θ-CuGa2 [P4/mmm] by r2SCAN meta-GGA => E_f -0.1 eV per atom
BiHg2TaO3F3 [Pc] by r2SCAN+rVV10 => E_f -2.2 eV per atom
Mn2AlHf2N5 [R3m] by r2SCAN meta-GGA => E_f -1.4 eV per atom
Th5Sn3B [P63/mcm] by GGA-PBEsol => E_f -0.5 eV per atom
ZnSnSe3 [C2221] by r2SCAN+rVV10 => E_f -0.6 eV per atom
BaLaSiN3 [Cmce] by r2SCAN meta-GGA => E_f -1.3 eV per atom
LaLu(BO3)2 [P-1] by r2SCAN meta-GGA => E_f -3.3 eV per atom
BiPo3Te2 [P-3m1] by r2SCAN+D4 => E_f 0.0 eV per atom